First-principles data

crystal; space group; system; method; remark; result
stannite Ag2ZnSnTe4; -; -; HSE06 hybrid DFT; -; "computed largest Eg near the Fermi energy 0.413 eV; computed gap between the highest occupied and lowest unoccupied levels 0.413 eV"
SrFeB; P4/nmm; -; DFT-LDA; -; "N(E) within ~0.4 eV of EF 0.892 states/eV per atom; spin polarization near the Fermi level -23.30 %; maximum spin magnetic moment on a single atom 0.614 μB"
SnGe4Si9; R3m; neutral germanium-site vacancy (next to 1 Ge and 3 Si), 42-atom host supercell; GFN1-xTB (tight binding); -; N(E) within ~0.4 eV of EF 0.258 states/eV per atom
Ag2CdGeSe2Te2; C2; lead-on-silver substitution, sublattice concentration 1/8; HSE06 hybrid DFT; -; "computed largest Eg near the Fermi energy 0.729 eV; computed gap between the highest occupied and lowest unoccupied levels 0.000 eV"
Ta2W3Mo2; R-3m; -; EAM (force field); -; "G_VRH 116.6 GPa; Hill Young's modulus EH 303.8 GPa; C11 416.6 GPa; C12 181.5 GPa; C13 173.5 GPa; C33 419.9 GPa"
Ni2AgAl3; P3m1; neutral Ni-on-Ag antisite, 24-atom cell; HSE06 hybrid DFT; -; N(E) within ~0.4 eV of EF 0.330 states/eV per atom
Si2C (disilicon carbide); Cm; -; vdW-DF3-opt1; -; N(E) within ~0.4 eV of EF 0.116 states/eV per atom
BaCrS3(10-10) surface; P63/mmc; slab thickness = 11.4 Å; GGA-PBEsol; -; "N(E) within ~0.2 eV of EF 0.675 states/eV per atom; spin polarization near the Fermi level 67.82 %; maximum spin magnetic moment on a single atom 1.745 μB"
Hf3AlN; Cmcm; -; r2SCAN meta-GGA; -; "a-axis lattice constant 3.307 Å; unit-cell parameter b 11.35 Å; c-axis lattice parameter 8.851 Å"
Y2CuSe; P21/m; -; GGA-PBEsol; -; N(E) within ~0.4 eV of EF 0.648 states/eV per atom
ZrSnTe2S2; -; sheet; r2SCAN+rVV10; -; N(E) within ~0.4 eV of EF 0.183 states/eV per atom
HfZrC; P3m1; neutral carbon-site vacancy, 27-atom host supercell; DFT-LDA; -; N(E) within ~0.4 eV of EF 0.846 states/eV per atom
Tl2ReBr6; C2/m; isolated sheet, 2-layer stack; SCAN; "not the ground state; doubtful"; hole effective mass mh* harmonically averaged over directions 2.104 mₑ
MgAl2O4 spinel; Fd-3m; Pd substituting for Al, 1 in 16; r2SCAN+rVV10; -; "M_tot per cell 1 μB; maximum spin magnetic moment on a single atom 0.582 μB"
Mn2Fe4Co; C2; -; r2SCAN meta-GGA; -; cell volume per atom 12.6 Å³/atom
LaAgZn2; Fm-3m; neutral zinc-site vacancy, pure-element reservoirs, 32-atom supercell; AM05; doubtful: it includes the strain energy of another functional's geometry; defect formation energy 0.70 eV
Fe3Co7; P-6m2; Zn substituting for Co (site 1 of 4), 14.3% Zn; PBEsol+DMFT; -; "max. long-lived d moment (PM state) 1.293 μB; max. d-shell μ_inst 2.146 μB"
NiPd7Cu4Sn4; P-43m; -; MACE-MPA-0 (machine-learned potential); doubtful: the cell and its end members may not have kept one structure; Ni2CuSn–Pd2CuSn mixing energy (Fm-3m endmembers as reference) 6.774 meV/atom
Al5Ge; Cmmm; neutral aluminum antisite on the germanium site, 36-atom host supercell, Ge-rich regime; PET-OMAD-S (machine-learned potential); -; defect formation energy -0.34 eV
Cu4TiTe4; I-42m; -; GGA-PBEsol; -; "computed largest Eg near the Fermi energy 0.891 eV; computed gap between the highest occupied and lowest unoccupied levels 0.891 eV"
Cd6ZnSTe6; P1; gallium-on-cadmium substitution (site 3 of 6), sublattice concentration 1/12; vdW-DF2; doubtful: it includes the strain energy of another functional's geometry; ΔE_sub 0.57 eV
CoAu2Zn5; I4/mmm; (100) surface, 3.9 Å film; DFT-LDA; -; N(E) within ~0.2 eV of EF 0.393 states/eV per atom
NbVMo3(001) surface; Cmcm; slab thickness = 4.4 Å; r2SCAN meta-GGA; -; surface formation energy 2.81 J m⁻²
WTi2IrO8; Cmm2; neutral oxygen-site vacancy (site 4 of 4), pure-element reservoirs, 24-atom supercell; HSE06 hybrid DFT; doubtful: it includes the strain energy of another functional's geometry; defect formation energy 4.22 eV
NbV6Mo2; -; (001)-cut slab, film thickness ~9 Å, plane indexed on the ordered lattice; GGA-PBEsol; -; computed bandgap energy 0.00 eV
K2Cu3Se4O12; P-1; phosphorus-on-oxygen substitution (site 5 of 6), sublattice concentration 1/24; HSE06 hybrid DFT; doubtful; computed largest Eg near the Fermi energy 1.908 eV
Y2Pd5Ag; I4/mmm; -; GGA-PBEsol; -; N(E) within ~0.4 eV of EF 0.178 states/eV per atom
Y5Te; P4/mmm; (110) surface, 8.0 Å film; HSE06 hybrid DFT; -; computed bandgap energy 0.00 eV
Sc3In2Al3N8; P3m1; Lu substituting for Sc (site 2 of 3), 8.33% Lu; r2SCANh+SOC; -; "computed largest Eg near the Fermi energy 2.429 eV; computed gap between the highest occupied and lowest unoccupied levels 2.429 eV"
Ca3La5; P4/mmm; neutral lanthanum-site vacancy (site 1 of 3), 32-atom host supercell; GGA-PBEsol; -; N(E) within ~0.4 eV of EF 1.433 states/eV per atom
TiPdGe; P-62m; -; r2SCAN+SOC; -; N(E) within ~0.4 eV of EF 0.581 states/eV per atom
V2TiMoS8; Pmm2; lead-on-vanadium substitution (site 2 of 2), sublattice concentration 1/4; DFT-LDA; -; "N(E) within ~0.4 eV of EF 0.596 states/eV per atom; spin polarization near the Fermi level 8.94 %; M_tot per cell 2.59 μB; maximum spin magnetic moment on a single atom 0.885 μB"